Task: estimate the r²SCAN+rVV10 result for amorphous In₀.₈₂Mg₀.₁₈O₁.₄₁ (remark: a learned potential made the glass).
Answer: mean Born charge (In) 3.21 e, mean Born charge (Mg) 2.09 e and mean Born charge (O) -2.13 e

Task: estimate the r²SCAN+rVV10 result for amorphous Hf₀.₅₆Al₀.₂Zr₀.₁₇Nb₀.₀₇O₁.₉₃₅ (remark: a learned potential made the glass; this method failed its lab check; its conductivities tend to be low).
Answer: Allen-Feldman thermal conductivity (600 K) 1.01 W/(m K)

Task: estimate the r²SCAN with HSE06's shift result for amorphous Sn₀.₄₇In₀.₂₃Ga₀.₂Zn₀.₁O₁.₆₈₅ (remark: a learned potential made the glass).
Answer: calculated Tauc gap 2.285 eV and refractive index at 633 nm 2.042

Q: What does DFT-r2SCAN give for amorphous W₀.₇₈Ca₀.₂₂ (remark: a learned potential made the glass; the alloy has partly unmixed; this method failed its lab check)?
A: The total thermal conductivity (100 K) is 1.68 W/(m K), the total thermal conductivity (150 K) is 2.40 W/(m K), the total thermal conductivity (200 K) is 3.10 W/(m K), the total thermal conductivity (250 K) is 3.79 W/(m K), the total thermal conductivity (400 K) is 5.91 W/(m K) and the total thermal conductivity (500 K) is 7.34 W/(m K).